DFT results

[PBEsol] MgCaO2 (space group R-3m), (10-10) surface, 3.7 Å film: mean nearest-neighbor separation = 2.067 Å, film thickness t from the outermost nuclear positions = 2.458 Å, min. internuclear distance = 1.984 Å
[r2SCAN] Cd2ZnS3 (space group C2), (100) surface, 6.0 Å film: electron affinity (EA) = 3.9 eV
[r2SCAN+D3(BJ)-ATM] In2Sc5YN8 (space group #160), carbon atom occupying a nitrogen lattice site (site 7 of 8), site fraction 1/24 (remark: doubtful: it includes the strain energy of another functional's geometry): substitution energy = 3.8 eV
[HSE06] zinc-blende SiGe, neutral silicon-on-germanium antisite defect, 32 atoms per supercell: computed largest energy gap near the Fermi level = 1.155 eV, computed gap between the highest occupied and lowest unoccupied levels = 1.155 eV; vs experimental value: Si0.5Ge0.5 (alloy, amorphous): optical gap = 1.43 eV (film, hydrogenated a-Si,Ge:H, about 50 at.% Ge, magnetron sputtered, Tauc plot)
[LAK] Al2InP3 (space group #156), germanium atom occupying an aluminum lattice site (site 2 of 2), site fraction 1/8 (remark: doubtful: the moment doesn't fit the electron count, so bands are partly filled on this k-mesh): total spin magnetic moment of the cell = 0.734 Bohr magnetons, maximum atom-resolved spin moment = 0.134 Bohr magnetons
[r2SCAN+rVV10] 6R-tantalum disulfide, neutral vacant sulfur site (site 3 of 4), 24 atoms per supercell: near-Fermi-level density of states (DOS, window half-width ≈ 0.4 eV) = 0.506 states/eV per atom
[r2SCAN+D3(BJ)] SnPtS2Se2 (space group P2/m), sheet, 1 layer: mean nearest-neighbor separation = 2.465 Å, geometric thickness (center to center of the outermost atoms) = 2.886 Å, unit-cell edge length a = 3.676 Å, b lattice parameter = 6.355 Å
[PBEsol] CuNiCo(110) surface (space group #107), 8.8 Å thick layer (remark: doubtful: it includes the strain energy of another functional's geometry): surface energy per unit area = 2.7 J/m²
[PBE+D3(BJ)] GaTlSSe (space group #156): unit-cell edge length a = 3.875 Å, c = 15.95 Å
[PBE+D3(BJ)] GeSiO4 (space group #4), neutral silicon interstitial, 24-atom supercell, elemental reference states (remark: doubtful: it includes the strain energy of another functional's geometry): formation energy E_f = 0.7 eV
[PBEsol] AlGa2InSb4(11-20) surface (space group #160), 8.8 Å thick layer: surface energy per unit area = 0.5 J/m²
[WC] rock-salt titanium nitride(001) surface, 10.6 Å thick layer (remark: doubtful: it includes the strain energy of another functional's geometry): surface energy per unit area = 1.6 J/m²
[PBEsol] MnP-type palladium monogermanide(100) surface (space group #62), 8.6 Å thick layer: mean nearest-neighbor separation = 2.483 Å, film thickness t from the outermost nuclear positions = 7.697 Å, min. internuclear distance = 2.447 Å
[PBE+D3(BJ)] Sn2AuCu2Ag (space group #107): near-Fermi-level density of states (DOS, window half-width ≈ 0.2 eV) = 0.311 states/eV per atom
[HSE06] InZnScO4(11-20) surface (space group #160), 8.5 Å thick layer: ionization potential = 6.3 eV
[r2SCAN+rVV10] BaPbTi2O6 (space group Imm2): mean atomic volume = 13 Å3/atom